Computed values

Task: estimate the B3LYP-D4/C-PCM with 12 explicit outer waters result for the aqueous [Pb(C4H4O6)(H2O)2] complex (square pyramidal, singlet, ligand bound by 1 alcohol OH and 2 carboxyl O, protonated at alcohol O and coordinated alcohol O; ligand, in any protonation state: L-tartrate).
Answer: average distance from lead to the coordinated carboxyl oxygen 2.465 angstrom, mean bond length from Pb to the ligand's alcohol OH 2.583 Å, mean Pb–O(aqua) distance 2.659 angstrom, number of H-bonds donated to outer-shell waters 4 and count of accepted hydrogen bonds from outer-sphere water 9

Q: What does r2SCAN meta-GGA give for Er on Si's site in alpha-Si3N4 in P31c (on the 6c site with 4 N neighbours at a mean 1.74 Å)?
A: The Q_Bader(Er), q = +1 is 2.07 e, the Q_Bader(Er), q = 0 is 2.05 e and the Q_Bader(Er), q = -1 is 1.96 e.

Task: estimate the optB88-vdW//rev-vdW-DF2 result for the reaction CH3N(CH3)CH2C(CH2)O* → CH3N(CH2)CH2C(CH2)O* + H* on Cu(111) (remark: the same calculation in rev-vdW-DF2 missed its lab check).
Answer: reaction barrier measured from the adsorbed reactant 1.27 eV

Q: What does LAK on r2SCAN geometries give for an O atom (bonded to 3 In; 2.73 Å from the defect) at an O vacancy holding two H (charge 0; as two H on metals; the missing O was bonded to 3 In; nearest metals In at 1.9 Å, In at 2.1 Å, In at 2.1 Å, In at 3.7 Å and In at 3.7 Å) in amorphous In-Ga-O with In:Ga = 3:1 (remark: such values missed their lab check; a learned potential made the glass)?
A: The oxygen-17 quadrupolar coupling C_Q is -2.68 MHz.